Computed values

1. O_i in a-InGaZnO$_4$, at a site where it rests at charge 0 as a peroxide ion, with O bonded to In at 2.12 Å, In at 2.16 Å, and O bonded to In at 2.11 Å: r²SCAN (remark: a learned potential made the glass; not checked against measurements, and a related check on crystals missed; the RPA puts such levels lower in energy; one site in one model) (0/-2) CTL below the CBM 0.87 eV